First-principles data

| formula | symmetry | system | functional | remark | heat of formation [eV per atom] | measured |
|---|---|---|---|---|---|---|
| K2CAs2 | I4/mmm | - | DFT (PBEsol) | - | 0.20 | - |
| rhombohedral IrRh3Zr2 | R-3m, rhombohedral | - | DFT (PBEsol) | - | -0.64 | - |
| trigonal ordered Hf0.25Zr0.75P | P-3m1, trigonal | P-3m1 configuration, 5% heteroatomic pairs | r2SCAN meta-GGA | - | -1.53 | - |
| tetragonal CuHfPSi | P4/nmm, tetragonal | - | HSE06 hybrid DFT | doubtful: it includes the strain energy of another functional's geometry | -0.74 | - |
| trigonal Al7Mn3 | P3m1, trigonal | - | PET-OMat-S (machine-learned potential) | - | -0.02 | - |
| orthorhombic CdPbS3Sn | Imm2, orthorhombic | - | DFT (PBEsol) | - | -0.50 | - |
| hexagonal Ni5Sn | P-62m, hexagonal | - | PET-OMat-S (machine-learned potential) | - | -0.08 | - |
| monoclinic AsIn4P3Sr4 | Pm, monoclinic | - | PET-OMAD-S (machine-learned potential) | - | -0.76 | - |
| hexagonal NTi | P-6m2, hexagonal | - | DFT (PBEsol) | - | -1.60 | NTi (NaCl type, Fm-3m): formation enthalpy = -336 kJ/mol (298 K) |
| cubic MnSi | Pm-3m, cubic | - | PET-OMat-S (machine-learned potential) | - | -0.37 | MnSi (P213): formation enthalpy = -14.48 kcal/mol (298 K) |
| rhombohedral GaInMgSe4 | R3m, rhombohedral | - | PBEsol+D3 | - | -0.69 | - |
| GeTe | Pmma | - | mBEEF | doubtful: it includes the strain energy of another functional's geometry | -0.02 | GeTe (R3m): formation enthalpy = -7.8 kcal/mol (298 K) |
| orthorhombic ordered Sn0.25Si0.25Ge0.5 | Amm2, orthorhombic | - | PET-OMat-S (machine-learned potential) | - | 0.07 | - |
| monoclinic GeHgLi2S2Te2 | C2, monoclinic | - | PET-OMAD-S+D3(BJ) (machine-learned potential) | - | -0.58 | - |
| Ca2GeS4 | P21/m | - | MACE-MPA-0 (machine-learned potential) | - | -1.33 | - |
| AgAuIn4 | Amm2 | - | DFT (PBEsol) | - | -0.06 | - |
| MoS4Sn | - | two-dimensional structure | DFT (PBEsol) | - | -0.39 | - |
| IrNiCu9Al | P3m1 | - | BLYP | doubtful: it includes the strain energy of another functional's geometry | 0.04 | - |
| triclinic Ni4Pt7 | P-1, triclinic | - | vdW-DF-cx | doubtful: it includes the strain energy of another functional's geometry | -0.04 | - |
| monoclinic Hf3N7Ta4 | C2/m, monoclinic | - | SOGGA | - | -1.50 | - |
| orthorhombic AuIn4LiSr2 | Amm2, orthorhombic | - | AM05 | doubtful: it includes the strain energy of another functional's geometry | -0.47 | - |
| orthorhombic AuIn4PdSr2 | Amm2, orthorhombic | - | r2SCAN meta-GGA | - | -0.67 | - |
| PbAg2C2O6 | P-3 | - | DFT-LDA | doubtful: it includes the strain energy of another functional's geometry | -1.13 | - |
| tetragonal Au3CoTi4 | P4/mmm, tetragonal | - | r2SCAN meta-GGA | - | -0.42 | - |